Calculated properties

Calculations on W2N3 (P63/mmc) (+1.2% uniaxial strain along [0001]) with HISS+SOC yield a DOS near EF (about ±0.2 eV) of 0.271 states/eV per atom.
With r2SCAN, we obtain for TiNb2NiCu6 (P4mm) an atomic volume of 13 Å³ per atom.